Crystal & Case & Theory & Remark & Specific resistance added to the clean boundary's [fΩ m²] & Specific resistance [fΩ m²] & Mean electron reflection probability [%] & Landauer conductance per area [×10¹⁵ S/m²] \\
\hline
Mn at the Σ7(321)[-111] symmetric tilt GB in bcc Mo & substituting for Mo, 1.08 solute atoms per nm² & r²SCAN + Landauer transport & this method missed its lab check on pure metals' clean boundaries; the functionals differ widely on the added resistance; what a magnetic solute adds depends strongly on the functional; the functionals differ on the solute's moment; may not be converged & 0.070 & 0.836 & 49.9 & 0.5970 \\